Formula, Symmetry, Case, Theory, Remark, Result
hexagonal gallium mononitride, -, "B_Ga-Cd_Ga complex, ground-state configuration in each charge state", DD-r2SCAN, not checked against measurements, "lowest principal value of the elastic dipole (positive if it expands the crystal) (charge -1, Fermi level at the valence band top) -8.5 eV; middle principal value of the elastic dipole (positive if it expands the crystal) (charge -1, Fermi level at the valence band top) -4.8 eV; highest principal value of the elastic dipole (positive if it expands the crystal) (charge -1, Fermi level at the valence band top) -4.6 eV"
zinc-blende GaP, F-43m, "Ir on Ga's site, in its lowest form at each charge", DFT-r2SCAN, not checked against measurements, "lowest principal value of the elastic dipole (positive if it expands the crystal) (charge +1, Fermi level at the valence band top) -3.5 eV; middle principal value of the elastic dipole (positive if it expands the crystal) (charge +1, Fermi level at the valence band top) -3.3 eV; highest principal value of the elastic dipole (positive if it expands the crystal) (charge +1, Fermi level at the valence band top) 2.7 eV"
ZrSiO4, I41/amd, "interstitial Cu, in the lowest form on its migration path", DFT-HSE06, the supercell may bias an open shell's anisotropy; not checked against measurements, "lowest principal value of the elastic dipole (positive if it expands the crystal) (charge +2, Fermi level at the valence band top) 7.1 eV; middle principal value of the elastic dipole (positive if it expands the crystal) (charge +2, Fermi level at the valence band top) 10.9 eV; highest principal value of the elastic dipole (positive if it expands the crystal) (charge +2, Fermi level at the valence band top) 15.1 eV"
ZB gallium monoarsenide, -, "Mg_Ga-Sn_Ga complex, ground-state configuration in each charge state", DFT-r2SCAN, -, lowest principal value of the elastic dipole (positive if it expands the crystal) (charge 0) 8.0 eV; middle principal value of the elastic dipole (positive if it expands the crystal) (charge 0) 8.5 eV; highest principal value of the elastic dipole (positive if it expands the crystal) (charge 0) 8.6 eV
ordered Hf0.5Zr0.5O2, Pc, "F_O-Sc_Hf complex, ordered phase of the alloy, minimum-energy defect configuration at each q", DFT-HSE06, not checked against measurements, "lowest principal value of the elastic dipole (positive if it expands the crystal) (charge -2, Fermi level at the valence band top) -1.1 eV; middle principal value of the elastic dipole (positive if it expands the crystal) (charge -2, Fermi level at the valence band top) 12.8 eV; highest principal value of the elastic dipole (positive if it expands the crystal) (charge -2, Fermi level at the valence band top) 14.1 eV"
sinoite (disilicon dinitride oxide), -, "C_N-v_O complex, ground-state configuration in each charge state", DD-r2SCAN, the supercell may bias an open shell's anisotropy; not checked against measurements, lowest principal value of the elastic dipole (positive if it expands the crystal) (charge 0) -15.5 eV; middle principal value of the elastic dipole (positive if it expands the crystal) (charge 0) -1.3 eV; highest principal value of the elastic dipole (positive if it expands the crystal) (charge 0) 3.3 eV
α-aluminium oxide, R-3c, "Pt_i center, in the lowest-energy configuration along its migration path", DFT-PBEsol, depends on the cell's size; a rival form or path lies close; not checked against measurements, lowest principal value of the elastic dipole (positive if it expands the crystal) (charge 0) 28.2 eV; middle principal value of the elastic dipole (positive if it expands the crystal) (charge 0) 34.0 eV; highest principal value of the elastic dipole (positive if it expands the crystal) (charge 0) 43.8 eV
monoclinic gallia, -, "Zn_Ga-Li_i complex, ground-state configuration in each charge state", DFT-HSE06, the supercell may bias an open shell's anisotropy; not checked against measurements, "lowest principal value of the elastic dipole (positive if it expands the crystal) (charge +1, Fermi level at the valence band top) 1.2 eV; middle principal value of the elastic dipole (positive if it expands the crystal) (charge +1, Fermi level at the valence band top) 8.8 eV; highest principal value of the elastic dipole (positive if it expands the crystal) (charge +1, Fermi level at the valence band top) 16.8 eV"
w-aluminium nitride, -, "Sc_Al-Si_Al complex, ground-state configuration in each charge state", DD-r2SCAN, not checked against measurements, "lowest principal value of the elastic dipole (positive if it expands the crystal) (charge -1, Fermi level at the valence band top) 6.1 eV; middle principal value of the elastic dipole (positive if it expands the crystal) (charge -1, Fermi level at the valence band top) 13.9 eV; highest principal value of the elastic dipole (positive if it expands the crystal) (charge -1, Fermi level at the valence band top) 17.5 eV"
diamond cubic elemental silicon, -, "Pt_Si-O_i complex, ground-state configuration in each charge state", DFT-HSE06, -, lowest principal value of the elastic dipole (positive if it expands the crystal) (charge 0) -3.3 eV; middle principal value of the elastic dipole (positive if it expands the crystal) (charge 0) -0.7 eV; highest principal value of the elastic dipole (positive if it expands the crystal) (charge 0) 21.6 eV
cubic scandium(III) oxide, -, "Al_Sc-F_O complex, ground-state configuration in each charge state", DFT-r2SCAN, the supercell may bias an open shell's anisotropy; not checked against measurements, lowest principal value of the elastic dipole (positive if it expands the crystal) (charge 0) -8.5 eV; middle principal value of the elastic dipole (positive if it expands the crystal) (charge 0) -5.4 eV; highest principal value of the elastic dipole (positive if it expands the crystal) (charge 0) -4.9 eV
cubic Y2O3, Ia-3, "interstitial He, in the lowest form on its migration path", DFT-r2SCAN, not checked against measurements, lowest principal value of the elastic dipole (positive if it expands the crystal) (charge 0) 1.6 eV; middle principal value of the elastic dipole (positive if it expands the crystal) (charge 0) 1.9 eV; highest principal value of the elastic dipole (positive if it expands the crystal) (charge 0) 1.9 eV
cubic zinc(II) sulfide, -, "Cl_S-v_S complex, ground-state configuration in each charge state", DFT-HSE06, not checked against measurements, "lowest principal value of the elastic dipole (positive if it expands the crystal) (charge +1, Fermi level at the valence band top) -6.7 eV; middle principal value of the elastic dipole (positive if it expands the crystal) (charge +1, Fermi level at the valence band top) -2.4 eV; highest principal value of the elastic dipole (positive if it expands the crystal) (charge +1, Fermi level at the valence band top) 0.4 eV"
MgO, Fm-3m, "Ga on Mg's site next to Li on Mg's site, in its lowest form at each charge", DFT-r2SCAN, the pair may not be bound; not checked against measurements, "lowest principal value of the elastic dipole (positive if it expands the crystal) (charge -2, Fermi level at the valence band top) 15.7 eV; middle principal value of the elastic dipole (positive if it expands the crystal) (charge -2, Fermi level at the valence band top) 16.6 eV; highest principal value of the elastic dipole (positive if it expands the crystal) (charge -2, Fermi level at the valence band top) 17.3 eV"
4H-carborundum, -, "substitutional B on the C site paired with substitutional vanadium on the Si site, ground-state configuration in each charge state", DD-r2SCAN, not checked against measurements, "lowest principal value of the elastic dipole (positive if it expands the crystal) (charge -1, Fermi level at the valence band top) 8.1 eV; middle principal value of the elastic dipole (positive if it expands the crystal) (charge -1, Fermi level at the valence band top) 13.6 eV; highest principal value of the elastic dipole (positive if it expands the crystal) (charge -1, Fermi level at the valence band top) 15.6 eV"
wurtzite ZnO, P63mc, "N on O's site next to interstitial Zn, in its lowest form at each charge", DFT-HSE06, not checked against measurements, "lowest principal value of the elastic dipole (positive if it expands the crystal) (charge +1, Fermi level at the valence band top) 10.0 eV; middle principal value of the elastic dipole (positive if it expands the crystal) (charge +1, Fermi level at the valence band top) 13.0 eV; highest principal value of the elastic dipole (positive if it expands the crystal) (charge +1, Fermi level at the valence band top) 14.0 eV"